Simulation summary

With r2SCAN meta-GGA, we obtain for Te segregated at the Σ9 (221)[1-10] symmetric tilt grain boundary in fcc Ag (most stable site, one solute atom per 0.76 nm²) a shortest Te-Ag distance from the solute of 2.80 Å, a Bader charge of the Te solute of -0.21 e and a Voronoi volume of the Te solute of 19.8 Å³.